Task: estimate the r²SCAN result for CGe$_{3}$Si$_{3}$Ta [Pmm2] (remark: without LO-TO splitting).
Answer: highest Γ-point phonon frequency 615 cm^-1

Q: What does r²SCAN give for CaYZn4 [Immm] (remark: without LO-TO splitting)?
A: The highest Γ-point phonon frequency is 209 cm^-1.

Q: What does PET-OMat-S (machine-learned potential) give for Cs2CaMnBr6 [P-3m1] (remark: without LO-TO splitting)?
A: The highest Γ-point phonon frequency is 240 cm^-1.

Task: estimate the GGA-PBEsol result for C$_{2}$MoTa [P3m1] (remark: without LO-TO splitting).
Answer: highest Γ-point phonon frequency 697 cm^-1

Task: estimate the r²SCAN result for hexagonal GaInO$_{3}$ (+0.75% shear deformation between [0001] and [11-20]) (remark: without LO-TO splitting).
Answer: highest Γ-point phonon frequency 674 cm^-1

Q: What does SevenNet-l3i5 (machine-learned potential) give for LiAgGa2S4 [I-42m] (remark: without LO-TO splitting)?
A: The highest Γ-point phonon frequency is 388 cm^-1.

Task: estimate the SevenNet-0 (machine-learned potential) result for CdNiC2O6 [R-3] (-1% biaxial strain in the (0001) plane) (remark: without LO-TO splitting).
Answer: highest Γ-point phonon frequency 1352 cm^-1

Q: What does MACE-MPA-0+D3(BJ) (machine-learned potential) give for InSSb$_{3}$Te$_{5}$ [Pm] (remark: without LO-TO splitting)?
A: The highest Γ-point phonon frequency is 177 cm^-1.